Calculations on a Si dangling bond (backed by two O and one Si) with B in place of the Si near the interface of SiO2 on Si(001) (model 2) (0.9 Å into the amorphous SiO2 from interface 1) with r2SCAN (remark: one site in one model; the defect moves or rebonds away from this site; not checked against measurements) yield a passivation reaction energy (negative if exothermic) exchanging atoms with α-rhombohedral B and Si (Fermi level at mid-gap of Si) of 0.52 eV.